DFT results

When a neutral Rb vacancy (site 1 of 2) in hexagonal RbMgF3 [P63/mmc] (30-atom cell) is calculated with DFT-PBEsol, the calculated max. energy gap near EF is 6.953 eV and the calculated energy gap between occupied and unoccupied states is 0.000 eV.

We ran DFT-HSE06 on a neutral vacant Sc site in ScAlN2 [R-3m] (simulation box of 28 atoms) (remark: doubtful: the moment doesn't fit the electron count, so bands are partly filled on this k-mesh) and found that its calculated max. energy gap near EF is 1.409 eV, its calculated energy gap between occupied and unoccupied states is 0.000 eV, its net spin magnetization integrated over the cell is 2.746 μB and its largest atomic spin magnetic moment is 0.295 μB.